First-principles data

PBEsol run on Zr2MnRh (space group P4/mmm) (remark: without LO-TO splitting) finished: highest-frequency Γ mode without LO–TO splitting = 268 1/cm
PBEsol run on Fe4PtNi (space group Pmmm) (remark: without LO-TO splitting) finished: highest-frequency Γ mode without LO–TO splitting = 278 1/cm
PBEsol run on MgAl2GeN4 (space group I-42m) (remark: without LO-TO splitting) finished: highest-frequency Γ mode without LO–TO splitting = 715 1/cm
SevenNet-0 (machine-learned potential) run on Zn2HfO4 (space group Pbam) (remark: without LO-TO splitting) finished: highest-frequency Γ mode without LO–TO splitting = 687 1/cm
MACE-MPA-0 (machine-learned potential) run on Zr2FeIn (space group P4/mmm) (remark: without LO-TO splitting) finished: highest-frequency Γ mode without LO–TO splitting = 175 1/cm
PBEsol run on MgPt5Ag2 (space group I4/mmm) (remark: without LO-TO splitting) finished: highest-frequency Γ mode without LO–TO splitting = 298 1/cm
PBEsol run on LaTeO4F (space group C2/m) (remark: without LO-TO splitting) finished: highest-frequency Γ mode without LO–TO splitting = 826 1/cm
EAM (force field) run on Ag9Cu (space group C2/m) (remark: without LO-TO splitting) finished: highest-frequency Γ mode without LO–TO splitting = 183 1/cm
PBEsol run on LaBrI2 (space group P21/m) (remark: without LO-TO splitting) finished: highest-frequency Γ mode without LO–TO splitting = 138 1/cm
PET-MAD-S 1.6 (machine-learned potential) run on ZrCuSn (space group P-6m2) (remark: without LO-TO splitting) finished: highest-frequency Γ mode without LO–TO splitting = 213 1/cm
PET-MAD-S 1.6 (machine-learned potential) run on Sr3Cu2Sn4 (space group C2/m) (remark: without LO-TO splitting) finished: highest-frequency Γ mode without LO–TO splitting = 206 1/cm
PET-MAD-S 1.6 (machine-learned potential) run on HfAg4Zn5 (space group P4/mmm) (remark: without LO-TO splitting) finished: highest-frequency Γ mode without LO–TO splitting = 181 1/cm
PBEsol run on K2AlF6 (space group P-3m1) (remark: without LO-TO splitting) finished: highest-frequency Γ mode without LO–TO splitting = 558 1/cm
PET-OMat-S (machine-learned potential) run on Y3Ag2Si4 (space group C2/m) (remark: without LO-TO splitting) finished: highest-frequency Γ mode without LO–TO splitting = 409 1/cm
PBEsol run on NbRuGe (space group P-6m2) (remark: without LO-TO splitting) finished: highest-frequency Γ mode without LO–TO splitting = 274 1/cm
MACE-MPA-0 (machine-learned potential) run on Sc4FeZn3 (space group P4/mmm) (remark: without LO-TO splitting) finished: highest-frequency Γ mode without LO–TO splitting = 244 1/cm
PET-MAD-S 1.6 (machine-learned potential) run on Mg3Y2 (space group P4/mmm) (remark: without LO-TO splitting) finished: highest-frequency Γ mode without LO–TO splitting = 230 1/cm
MACE-MPA-0 (machine-learned potential) run on Sr2NiH5 (space group I4mm) (remark: without LO-TO splitting) finished: highest-frequency Γ mode without LO–TO splitting = 1451 1/cm
PET-OMat-S (machine-learned potential) run on Sc3SiTe2 (space group C2/m) (remark: without LO-TO splitting) finished: highest-frequency Γ mode without LO–TO splitting = 315 1/cm
PET-MAD-S 1.6 (machine-learned potential) run on Sc3InGaN5 (space group Imm2) (remark: without LO-TO splitting) finished: highest-frequency Γ mode without LO–TO splitting = 659 1/cm
PBEsol run on Ga3NPSb (space group Imm2) (remark: without LO-TO splitting) finished: highest-frequency Γ mode without LO–TO splitting = 418 1/cm
PBEsol run on La2AgSi3 (space group P-6m2) (remark: without LO-TO splitting) finished: highest-frequency Γ mode without LO–TO splitting = 328 1/cm
PBEsol run on KAuCl2 (space group C2/m) (remark: without LO-TO splitting) finished: highest-frequency Γ mode without LO–TO splitting = 348 1/cm
PBEsol run on SrAuGa2Sn (space group Imm2) (remark: without LO-TO splitting) finished: highest-frequency Γ mode without LO–TO splitting = 211 1/cm